Computed values

amorphous-phase InGaZnO₄, O atom (neighbours Ga at 1.80 Å (which has 4 O), Zn at 1.93 Å (4 O), In at 2.09 Å (5 O)), defect-free, quenched sample 1, rearranged to a lower-energy structure, broadened by 1 eV, energy axis aligned to the experimental ZnO peak by r2SCAN with a full core hole (remark: not checked against measurements; a learned potential made the glass) → X-ray absorption cross-section σ at O K-edge peak 1 of 3 0.85 Mb, X-ray absorption cross-section σ at the 2nd of 3 O K-edge peaks 1.01 Mb, peak absorption cross section σ_peak at the oxygen K edge (3rd peak out of 3) 0.37 Mb